{"compound": "NbSi2", "space_group": "P6222", "system": "free-standing 0.97 nm diameter [10-10] nanowire, 42 atoms per repeat, as Nb14Si28", "method": "PBEsol on rescaled r2SCAN geometries", "density of states at the Fermi level [states/(eV atom)]": 0.400}
{"compound": "AlOs", "space_group": "Pm-3m", "system": "free-standing 0.83 nm diameter [100] nanowire, 12 atoms per repeat, as Al6Os6", "method": "PBEsol + non-self-consistent spin-orbit coupling on rescaled r2SCAN geometries", "remark": "functionals differ widely on its moments; its moments gain little, and may vanish with more k-points", "density of states at the Fermi level [states/(eV atom)]": 0.975}
{"compound": "CuAl", "space_group": "C2/m", "system": "randomly placed Cl atoms on Cu sites, 6.0 per 100 lattice sites, or 12% of the Cu sites", "method": "LDA on PBEsol geometries", "remark": "the lattice partly rebuilt itself on relaxing", "density of states at the Fermi level [states/(eV atom)]": 0.25}
{"compound": "TiSi2 (titanium disilicide)", "space_group": "Fddd", "system": "free-standing 3.09 nm thick (010) film, with a the shortest axis and c the longest, 45 atomic layers, both faces Si-terminated and cut 0.72 Å above the next Ti layer", "method": "RPBE on rescaled r2SCAN geometries", "density of states at the Fermi level [states/(eV atom)]": 0.439}
{"compound": "CoSi", "space_group": "P213", "system": "free-standing 1.35 nm diameter [110] nanowire, 84 atoms per repeat, as Co42Si42", "method": "PBEsol on rescaled r2SCAN geometries", "density of states at the Fermi level [states/(eV atom)]": 0.590}
{"compound": "Al3Hf", "space_group": "I4/mmm", "system": "free-standing 1.17 nm thick (112) film, D022 structure, 5 atomic layers", "method": "PBEsol + non-self-consistent spin-orbit coupling on rescaled r2SCAN geometries", "density of states at the Fermi level [states/(eV atom)]": 0.413}
{"compound": "HfSi2 (hafnium disilicide)", "space_group": "Cmcm", "system": "free-standing 3.16 nm thick (010) film, 21 atomic layers, both faces Si-terminated and cut 2.10 Å above the next Hf layer", "method": "PBEsol + non-self-consistent spin-orbit coupling on rescaled r2SCAN geometries", "density of states at the Fermi level [states/(eV atom)]": 0.276}
{"compound": "Re (rhenium)", "space_group": "P63/mmc", "system": "free-standing 1.34 nm thick (0001) film, 6 atomic layers", "method": "PBEsol on rescaled r2SCAN geometries", "density of states at the Fermi level [states/(eV atom)]": 0.662}
{"compound": "amorphous-phase Ru48Al12N40", "system": "melt-quenched", "method": "DFT-PBEsol", "remark": "some light atoms bonded to each other; not fully relaxed; a learned potential made the glass", "density of states at the Fermi level [states/(eV atom)]": 0.58}
{"compound": "Ru", "space_group": "P63/mmc", "system": "randomly placed Nb atoms on Ru sites, 6.2 per 100 lattice sites", "method": "DFT-PBEsol", "density of states at the Fermi level [states/(eV atom)]": 0.80}
{"compound": "AlMo3", "space_group": "Pm-3n", "system": "free-standing 0.81 nm diameter [110] nanowire, 24 atoms per repeat, as Al6Mo18", "method": "DFT-r2SCAN", "remark": "magnetic here, unlike the bulk, perhaps spuriously; functionals differ widely on its moments; its moments gain little, and may vanish with more k-points", "density of states at the Fermi level [states/(eV atom)]": 0.716}
{"compound": "Ir", "space_group": "Fm-3m", "system": "free-standing 3.95 nm thick (110) film, 29 atomic layers", "method": "DFT-r2SCAN", "remark": "a lower magnetic state may have been missed", "density of states at the Fermi level [states/(eV atom)]": 0.963}